tetragonal MgTiPd4Zn2 (No. 123) / r2SCAN / density of states at the Fermi energy 0.51 per eV per atom
ZrCu8In3 (R3m) / r2SCAN / average interband dielectric loss factor ε″ over the 800–2500 nm band 65
rhombohedral Ca2CuO2Cl (No. 166) / HSE06 / calculated VBM–CBM gap 4.21 eV
monoclinic HfZrTiNi2Pd2As4 (No. 6) / r2SCAN / intraband plasma frequency 0.98 eV / square root of the mean-square Fermi velocity 1.98 ×10⁵ m/s / λ × ρ_0 112 ×10⁻¹⁶ Ω m² / min. plasma freq. 0.76 eV / ħω_p (max) 1.08 eV / product of bulk resistivity and mean free path (ρ_0λ) along the optimal axis 92.6 ×10⁻¹⁶ Ω m²